Computed values

ZnInRhO4 (Imma) / GW (G₀W₀@r2SCAN) / calculated band gap 2.49 eV